Calculated properties

Within DFT (r2SCAN), monoclinic Na₂Cd₃Si₃O₁₀ [C2/c] is found to have a calculated minimum vertical gap between the valence and conduction bands of 3.16 eV.